Simulation summary

PBEsol+DMFT gives Al3 Fe4 Si1 (P4/mmm, tetragonal) a maximum long-time d-shell magnetic moment in the paramagnetic phase of 0.534 Bohr magnetons, an instantaneous d-shell moment (maximum over sites) of 1.695 Bohr magnetons and a mass enhancement m*/m of 1.569.
PBEsol+DMFT gives beta-MoB₂ a maximum long-time d-shell magnetic moment in the paramagnetic phase of 0.068 Bohr magnetons, an instantaneous d-shell moment (maximum over sites) of 1.720 Bohr magnetons and a mass enhancement m*/m of 1.080.
PBEsol+DMFT gives La2 N1 O1 Rh4 Si4 (P4/nmm, tetragonal) (2 + 2 superlattice) a maximum long-time d-shell magnetic moment in the paramagnetic phase of 0.060 Bohr magnetons, an instantaneous d-shell moment (maximum over sites) of 1.164 Bohr magnetons and a mass enhancement m*/m of 1.028.
PBEsol+DMFT gives Gd1 Ge1 Ni1 (P6₃/mmc, hexagonal) a maximum long-time d-shell magnetic moment in the paramagnetic phase of 0.088 Bohr magnetons, an instantaneous d-shell moment (maximum over sites) of 1.023 Bohr magnetons and a mass enhancement m*/m of 1.227.
PBEsol+DMFT predicts that Cr1 Mn2 O8 W1 (C2/m, monoclinic) (2 + 2 superlattice) has a maximum long-time d-shell magnetic moment in the paramagnetic phase of 4.800 Bohr magnetons and an instantaneous d-shell moment (maximum over sites) of 4.821 Bohr magnetons.
PBEsol+DMFT predicts that Cd2 Co1 Cu3 Mg2 (P4mm, tetragonal) (1 + 1 superlattice) has a maximum long-time d-shell magnetic moment in the paramagnetic phase of 0.739 Bohr magnetons, an instantaneous d-shell moment (maximum over sites) of 1.443 Bohr magnetons and a mass enhancement m*/m of 1.884.
PBEsol+DMFT predicts that Mn1 S1 Se1 (P3̄m1, trigonal) (2 + 2 superlattice) has a maximum long-time d-shell magnetic moment in the paramagnetic phase of 2.996 Bohr magnetons and an instantaneous d-shell moment (maximum over sites) of 3.258 Bohr magnetons.
PBEsol+DMFT predicts that Ge1 Mn2 Pd4 Si1 (C2/m, monoclinic) (2 + 2 superlattice) has a maximum long-time d-shell magnetic moment in the paramagnetic phase of 3.806 Bohr magnetons and an instantaneous d-shell moment (maximum over sites) of 3.901 Bohr magnetons.
PBEsol+DMFT predicts that ZrTiMn2Co2 (P-4m2) (2 + 2 superlattice) has a maximum long-time d-shell magnetic moment in the paramagnetic phase of 0.791 Bohr magnetons, an instantaneous d-shell moment (maximum over sites) of 2.166 Bohr magnetons and a mass enhancement m*/m of 1.655.
PBEsol+DMFT gives Te4 V1 Zr1 (P3̄m1, trigonal) (2 + 2 superlattice) a maximum long-time d-shell magnetic moment in the paramagnetic phase of 1.632 Bohr magnetons, an instantaneous d-shell moment (maximum over sites) of 2.354 Bohr magnetons and a mass enhancement m*/m of 2.595.
PBEsol+DMFT gives Al1 Be4 Co1 (F4̄3m, cubic) a maximum long-time d-shell magnetic moment in the paramagnetic phase of 0.013 Bohr magnetons and an instantaneous d-shell moment (maximum over sites) of 1.293 Bohr magnetons.
PBEsol+DMFT gives Fe2Co2Al3Si (P4/mmm) (4 + 4 superlattice) a maximum long-time d-shell magnetic moment in the paramagnetic phase of 0.435 Bohr magnetons, an instantaneous d-shell moment (maximum over sites) of 1.665 Bohr magnetons and a mass enhancement m*/m of 1.488.
PBEsol+DMFT gives Hf1 Ni4 Si4 Zr1 (Cmme, orthorhombic) (2 + 2 superlattice) a maximum long-time d-shell magnetic moment in the paramagnetic phase of 0.052 Bohr magnetons, an instantaneous d-shell moment (maximum over sites) of 0.962 Bohr magnetons and a mass enhancement m*/m of 1.133.
PBEsol+DMFT gives As1 Nb1 Sn1 (P4/nmm, tetragonal) a maximum long-time d-shell magnetic moment in the paramagnetic phase of 0.099 Bohr magnetons, an instantaneous d-shell moment (maximum over sites) of 1.734 Bohr magnetons and a mass enhancement m*/m of 1.090.
PBEsol+DMFT gives Sc2Ru (P4/mmm) a maximum long-time d-shell magnetic moment in the paramagnetic phase of 0.061 Bohr magnetons, an instantaneous d-shell moment (maximum over sites) of 1.426 Bohr magnetons and a mass enhancement m*/m of 1.017.
PBEsol+DMFT predicts that Bi4 Co2 La1 Y1 (P4mm, tetragonal) (1 + 1 superlattice) has a maximum long-time d-shell magnetic moment in the paramagnetic phase of 0.771 Bohr magnetons, an instantaneous d-shell moment (maximum over sites) of 1.546 Bohr magnetons and a mass enhancement m*/m of 2.441.
PBEsol+DMFT predicts that Fe3 Mn1 Ni1 Pd1 (Pm, monoclinic) has a maximum long-time d-shell magnetic moment in the paramagnetic phase of 2.269 Bohr magnetons and an instantaneous d-shell moment (maximum over sites) of 2.916 Bohr magnetons.
PBEsol+DMFT gives MnCuCo4Sn2 (P4/mmm) (1 + 1 superlattice) a maximum long-time d-shell magnetic moment in the paramagnetic phase of 3.143 Bohr magnetons and an instantaneous d-shell moment (maximum over sites) of 3.382 Bohr magnetons.
PBEsol+DMFT gives a free-standing 2D crystal of As1 Co2 Te2 (two layers, parallel, Te over Te) a maximum long-time d-shell magnetic moment in the paramagnetic phase of 0.099 Bohr magnetons, an instantaneous d-shell moment (maximum over sites) of 1.348 Bohr magnetons and a mass enhancement m*/m of 1.264.
PBEsol+DMFT predicts that Al1 Co1 Ni1 Ta1 (P3m1, trigonal) (3 + 3 superlattice) has a maximum long-time d-shell magnetic moment in the paramagnetic phase of 0.524 Bohr magnetons, an instantaneous d-shell moment (maximum over sites) of 1.467 Bohr magnetons and a mass enhancement m*/m of 1.638.
PBEsol+DMFT gives Ni1 O4 Pt1 (P3̄m1, trigonal) (1 + 1 superlattice) a maximum long-time d-shell magnetic moment in the paramagnetic phase of 0.189 Bohr magnetons and an instantaneous d-shell moment (maximum over sites) of 1.236 Bohr magnetons.
PBEsol+DMFT gives Ba1 Fe1 La2 (R3m, rhombohedral) a maximum long-time d-shell magnetic moment in the paramagnetic phase of 0.692 Bohr magnetons, an instantaneous d-shell moment (maximum over sites) of 1.847 Bohr magnetons and a mass enhancement m*/m of 1.320.
PBEsol+DMFT gives Co2 Mg1 Ni2 Zr1 (P4̄m2, tetragonal) (2 + 2 superlattice) a maximum long-time d-shell magnetic moment in the paramagnetic phase of 0.348 Bohr magnetons, an instantaneous d-shell moment (maximum over sites) of 1.458 Bohr magnetons and a mass enhancement m*/m of 1.530.
PBEsol+DMFT gives Y4CdPdAg2 (P4/mmm) (1 + 1 superlattice) a maximum long-time d-shell magnetic moment in the paramagnetic phase of 0.017 Bohr magnetons, an instantaneous d-shell moment (maximum over sites) of 0.744 Bohr magnetons and a mass enhancement m*/m of 1.002.